Calculated properties

crystal & space group & theory & remark & energy of mixing from InSnBi and InSnSb in the F-43m structure [meV/atom] \\
\hline
BiSn$_{4}$In$_{4}$Sb$_{3}$ & P$\bar{4}$3m, no. 215 & PET-OMAD-S (machine-learned potential) & doubtful: the cell and its end members may not have kept one structure & -2.231 \\
BiSn$_{2}$In$_{2}$Sb & P$\bar{4}$m2, no. 115 & DFT-HSE06 & doubtful: the cell and its end members may not have kept one structure & -1.566 \\